{"compound": "Hf₄C₂TeSe", "space_group": "P6̄m2", "method": "r²SCAN", "formation energy [eV/atom]": -1.12}
{"compound": "CaMn₂P₂", "space_group": "P3̄m1", "method": "r²SCAN", "formation energy [eV/atom]": -0.99}